First-principles data

Al5GaN6 (space group R3), neutral point defect V_N (site 4 of 4), 48-atom host supercell / HSE06@PBE / theoretical widest band gap in the vicinity of the Fermi level 2.893 eV / theoretical ε(lowest unoccupied) − ε(highest occupied) 0.826 eV / total magnetic moment per cell 1 μB / largest atomic spin magnetic moment 0.149 μB
ordered GaSe0.5S0.5 (space group P63mc), point defect Cl_S, 12.5% Cl-doped, under -1.5% (0001) epitaxial strain / r²SCAN+D3(BJ) (remark: doubtful: the moment doesn't fit the electron count, so bands are partly filled on this k-mesh) / theoretical widest band gap in the vicinity of the Fermi level 0.919 eV / theoretical ε(lowest unoccupied) − ε(highest occupied) 0.000 eV
ordered Ge1.5Si1.5N4 (space group P-6) / HSE06@PBE / theoretical widest band gap in the vicinity of the Fermi level 4.763 eV / theoretical ε(lowest unoccupied) − ε(highest occupied) 4.763 eV
ScBi2FeO6 (space group R3), Cl substituting for O (site 1 of 2), 16.7% Cl / HSEsol (remark: not the ground state; doubtful) / theoretical widest band gap in the vicinity of the Fermi level 1.972 eV
CdIn2O6Zn2 (space group R3m), neutral point defect Zn_In (5-fold site), 44-atom host supercell / optB88-vdW / theoretical widest band gap in the vicinity of the Fermi level 0.392 eV / theoretical ε(lowest unoccupied) − ε(highest occupied) 0.000 eV
CdMg2O4Sn (space group Pm) / HSE06@PBE / theoretical widest band gap in the vicinity of the Fermi level 1.264 eV / theoretical ε(lowest unoccupied) − ε(highest occupied) 1.264 eV
ordered Ge0.125Si0.875 (space group P-43m), point defect P_Si (next to 1 Ge and 3 Si), 1-in-28 replacement / PBEsol / theoretical widest band gap in the vicinity of the Fermi level 0.279 eV / theoretical ε(lowest unoccupied) − ε(highest occupied) 0.000 eV
PtS (space group P42/mmc), point defect P_S, x_P = 25% / r2SCAN / theoretical widest band gap in the vicinity of the Fermi level 0.825 eV / theoretical ε(lowest unoccupied) − ε(highest occupied) 0.000 eV [experiment: PtS (tetragonal, B17, P42/mmc): band gap = 0.64 eV (polycrystal, thermal gap, p-type)]
defect chalcopyrite CdGa2S4 (space group I-4), point defect Sb_Cd, 1-in-5 replacement / HSE06@PBE / theoretical widest band gap in the vicinity of the Fermi level 1.244 eV / theoretical ε(lowest unoccupied) − ε(highest occupied) 0.924 eV / total magnetic moment per cell 1 μB / largest atomic spin magnetic moment 0.227 μB [experiment: undoped CdGa2S4 (I-4): band gap = 3.54 eV (photoconductivity response)]
Li2NbO6Ta (space group R3), neutral point defect V_Nb, 40-atom host supercell / PBE / theoretical widest band gap in the vicinity of the Fermi level 2.204 eV / theoretical ε(lowest unoccupied) − ε(highest occupied) 0.000 eV
hexagonal La2O2S (space group P-3m1), neutral point defect V_S, 30-atom host supercell / r²SCANh / theoretical widest band gap in the vicinity of the Fermi level 2.876 eV / theoretical ε(lowest unoccupied) − ε(highest occupied) 0.951 eV
InGaAl2N4 (space group Pm) / HSE06@PBE / theoretical widest band gap in the vicinity of the Fermi level 2.865 eV / theoretical ε(lowest unoccupied) − ε(highest occupied) 2.865 eV